First-principles data

1. amorphous InGaZnO4, reaction Zn-O + HF → Zn-F + H-O of one molecule with one Zn-O bond, at one 2 Å bond picked for a low transition state, with the attacked Zn bonded to 4 O, and the leaving O to 1 Ga, 2 Zn and 1 In at angles of 111°, 120° and 122° to the bond, in the product: r2SCAN+rVV10 (remark: a learned potential made the glass; other bonds change too; the molecule falls apart with no barrier) partial charge of the attacked zinc from Bader analysis 1.31 e, Bader charge q(O) of the leaving atom -1.32 e, QTAIM charge of the molecule's F atom -0.81 e, Bader effective charge of the H atom that undergoes transfer 0.67 e